DFT results

crystal, symmetry, case, functional, remark, result
HoMn₆Sn₆, P6/mmm, -, DFT (r2SCAN), -, highest phonon frequency 252 cm-1; mean phonon frequency 137 cm-1; Debye temperature of the mean phonon frequency 263 K; widest phonon gap 0 cm-1; zero point energy 25.5 meV/atom; isochoric specific heat at 298 K 0.258 J/(g K)
Ba₄Cu₃ScO₉, Pm3̄n, -, DFT (r2SCAN), -, nearest neighbours (Cu–O) 1.85 Å; nearest neighbours (Sc–O) 2.12 Å; nearest neighbours (Ba–O) 2.81 Å
La₃CoGaS₇, P6₃, -, DFT (r2SCAN), -, mean phonon frequency (La) 105 cm-1; mean phonon frequency (Co) 133 cm-1; mean phonon frequency (Ga) 187 cm-1; mean phonon frequency (S) 227 cm-1
BeSeO₃·H₂O, P2₁2₁2₁, -, DFT (r2SCAN), -, largest Pockels coefficient 0.38 pm/V; largest n3r 1.76 pm/V; largest n3r over the permittivity along the field 0.29 pm/V
Ag₃AsS₄, Pmn2₁, -, DFT (r2SCAN), signs depend on the cell's orientation, electrons' part of the Pockels coefficient (r33) 4.20 pm/V; electrons' part of the Pockels coefficient (r23) -2.44 pm/V; electrons' part of the Pockels coefficient (r42) -2.38 pm/V; electrons' part of the Pockels coefficient (r13) -0.69 pm/V; electrons' part of the Pockels coefficient (r51) -0.66 pm/V
SrMn₂As₂, I4/mmm, T = 600 K, DFT (r2SCAN), -, median speed (heat carriers along the best direction) 1.4 km/s; median lifetime (heat carriers along the best direction) 2.1 ps
La2Mo3O12, C2/c, -, DFT (r2SCAN), -, isochoric specific heat at 298 K 0.422 J/(g K)
Ba₃CrSn₂O₉, C2/m, -, hybrid DFT (HSE06), -, electronic permittivity 4.79; refractive index 2.19; birefringence 0.099; reflectance below the gap 0.139; electronic polarisability 26.8 Å³ per formula unit
trilayer nickelate La₄Ni₃O₈, -, -, PBEsol+U, -, static dielectric constant 27
Ag2CuSbS4, I-42m, at 300 K, DFT (r2SCAN), -, lattice thermal conductivity (a) 1.0 W/(m K); lattice thermal conductivity (b) 1.0 W/(m K); lattice thermal conductivity (c) 0.72 W/(m K)
SrRuIrO₆, P312, T = 300 K, DFT (r2SCAN), -, lattice thermal conductivity 5.8 W/(m K); isotopically pure lattice thermal conductivity 5.8 W/(m K); lattice thermal conductivity in 100 nm grains 4.2 W/(m K); lattice thermal diffusivity 2.5 mm²/s; isochoric heat capacity 2.29 MJ/(m³ K); heat capacity weighted anharmonic linewidth percent of frequency 1.7
Mn₃Nb₆O₁₁, P3̄m1, -, r²SCAN+U, -, mean phonon frequency (Mn) 196 cm-1; mean phonon frequency (Nb) 247 cm-1; mean phonon frequency (O) 427 cm-1
Cs₂Po, Fm3̄m, -, r²SCAN+rVV10, -, vibrational free energy (50 K) 4 meV/atom; vibrational free energy (100 K) -11 meV/atom; vibrational free energy (200 K) -59 meV/atom; vibrational free energy (298 K) -118 meV/atom; vibrational free energy (600 K) -347 meV/atom; vibrational free energy (1000 K) -711 meV/atom
Ca₂CdAs₂, Cmc2₁, hole transport, HSE06+SOC, -, Seebeck coefficient at 300 K (doping 1e+18 per cm³) 431 μV/K; Seebeck coefficient at 300 K (doping 1e+19 per cm³) 246 μV/K; Seebeck coefficient at 300 K (doping 1e+20 per cm³) 99 μV/K; Seebeck coefficient at 300 K (doping 1e+21 per cm³) 41 μV/K
AgScP2O7, C2, at 600 K, DFT (r2SCAN), -, cubic forces at classical thermal displacements percent of harmonic 19; four phonon percent of heat carrying phonons scattering 30; tunnelling percent of conductivity 37
NdGaO₃, Pnma, T = 300 K, DFT (r2SCAN), -, frequency below which heat is carried (50%) 64 cm-1; frequency below which heat is carried (90%) 232 cm-1